Calculated properties

| Crystal | Symmetry | Theory | D(E) averaged from about 0.4 eV below to about 0.4 eV above EF [states/eV per atom] | Spin polarization ratio near the Fermi energy [%] | Largest on-site spin moment [μB] |
|---|---|---|---|---|---|
| copper thiochromite (CuCr₂S₄) | I4₁/amd, #141 | PBEsol | 0.433 | 80.10 | 2.627 |